r2SCAN run on AlP (F-43m) with a substitutional magnesium concentration of 1.5×10²¹ cm⁻³ (6.25% of the aluminum sublattice), periodic neutral impurities, r2SCAN lattice of the undoped host (remark: not checked against measurements) finished: spin-orbit correction to the Fermi level's depth below the valence band maximum of the undoped host with rigid bands at the same hole density = 0.019 eV
DD-r2SCAN run on rutile O2Sn, Sn-site Sc, μ_tot(q = 0) = 1 μB, μ_tot(q = -1) = 0 μB (remark: such values missed their lab check) finished: vertical optical emission energy, conduction band to defect, charge 0 before capture = 1.37 eV, vertical photoionisation energy for hole release from charge state 0 = 2.62 eV
HSE06 run on wurtzite AlN, Zr–Sc defect pair (Zr(Al)–Sc(Al)), charge -1, spin 1, about Cs symmetry, nucleus: Al with 4 N at 1.83 to 1.90 Å, 3.24 Å from the atom with the most spin, mean of 2 alike finished: atomic spin population (Voronoi partitioning) = 0.011 electrons, integrated s spin density inside the atomic PAW sphere = 0.003 electrons, l = 1 component of the spin population in the atom's PAW sphere = 0.003 electrons, d contribution to the site's PAW-sphere spin magnetisation = 0.001 electrons
ωB97M-V/SMD//B3LYP-D4 run on hydrolysis of the Si–N bond in the silicon nitride cluster model Si(OH)3-NHSiH3 by water in aqueous solution, pure water, 4 explicit water molecules added, via the associative pathway (remark: this method missed its lab check; in ωB97M-V/SMD it lies below a neighboring minimum, so is no barrier from that side) finished: Gibbs free energy change from the isolated reactants to the second transition state (hydrogen transfer) at 25 °C = 85.0 kJ mol⁻¹, Gibbs free energy of TS3 (2 H transfers) relative to the separated reactants at 25 °C = 83.5 kJ mol⁻¹
LDA run on Co at the Σ3 (111)[1-10] symmetric tilt grain boundary (coherent twin) in fcc Ir, substituting for Ir, 1.3 solute atoms per nm² finished: magnetic moment of the Co solute = 1.12 μB
HSE06 run on beta-Ga2O3 [C2/m, #12], Sn–Fe defect pair (Sn(Ga)–Fe(Ga)), charge +1, spin 5/2, on the Ga site with 6 O at a mean 2.00 Å and the Ga site with 6 O at a mean 2.00 Å, about C1 symmetry, nucleus: Sn with 6 O at 2.01 to 2.10 Å, part of the defect, 3.19 Å from the atom with the most spin (remark: the isotropic part lacks core polarization) finished: Fermi contact term of the ¹¹⁹Sn hyperfine interaction = 2.31 MHz, ¹¹⁹Sn dipolar hyperfine coupling T (A∥ = a_iso + 2T) = -0.81 MHz
ωB97M-V/SMD//B3LYP-D4 run on intermediate in the aqueous cleavage of the Ga-N bond of GaCl2(H2O)-NHGa(OH)2(H2O) (a cluster model of GaN) by H2O2 (keeping its O-O bond), 3 further explicit waters, etchant at 1 mol/L, a path on which the metal first binds the new group; at this point: with the bond whole and a new group other than water on the metal finished: Wiberg bond index of the Ga–N bond to the leaving group = 0.55, net atomic charge of the gallium centre from intrinsic atomic orbitals = 1.03 e, IAO atomic charge on the departing N atom = -0.95 e
r2SCAN run on H-decorated V_O near the interface between the (001) face of monoclinic HfO2 and amorphous SiO2, d = 5.9 Å from interface 1 into m-HfO2 (remark: one site in one model; the passivant doesn't stay bonded at the defect; its depth differs with its charge; the same calculation in HSE06 missed its lab check) finished: trap energy above the monoclinic HfO2 valence band, +3/+1 transition = 1.48 eV
r2SCAN on r2SCAN+rVV10 geometries run on bare Cu(111), surface Cu atom (bonded to 9 Cu, and to I of the adsorbate; level with the adsorbate-free surface's top heavy atom; one of 3 alike) beside intact adsorbed CF3I, coverage 1.14 per nm² finished: ground-state q_Bader(Cu) = 0.03 e, Bader charge on Cu in the core-hole state, including the charge of the hole = 0.54 e, range (max − min) of Cu 2p3/2 shifts over like atoms in the initial-state approximation = 0.09 eV
ωB97M-V/SMD//B3LYP-D4 run on first transition state in the aqueous cleavage of the Si-N bond of SiH(OH)2-NHSiH3 (a cluster model of silicon nitride) by HO2⁻ (keeping its O-O bond), 3 further explicit waters, etchant at 1 mol/L, associative path; at this point: Si-O forms finished: Wiberg bond index of the Si–N bond to the leaving group = 0.78, net atomic charge of the silicon centre from intrinsic atomic orbitals = 1.61 e, IAO atomic charge on the departing N atom = -1.19 e, Si-O Wiberg bond order (forming bond) = 0.15
B3LYP-D4/C-PCM run on first transition state in the aqueous cleavage of the B-O bond of B(OH)F-OSi(OH)3 (a cluster model of borosilicate glass) by water (helped by NH3), 3 further explicit waters, etchant at 1 mol/L, associative path; at this point: B-O forms finished: distance between the central B and the leaving O = 1.385 angstrom, imaginary-mode frequency νi (magnitude) = 212 cm⁻¹, B···O distance for the bond being formed = 2.021 angstrom, ∠(incoming group···central atom–leaving group) = 99 deg
r2SCAN+rVV10 run on Na and Al co-doped wurtzite ZnO (25% and 25% of cation sites, respectively), zero stress, single Zn24Na12Al12O48 SQS, lowest-energy unconstrained switching path found, 48 f.u. reversed finished: saddle-point volume per cation site = 24.22 Å^3, axial ratio c/a at the transition state = 1.545, calculated bandgap energy (at the transition state) = 1.27 eV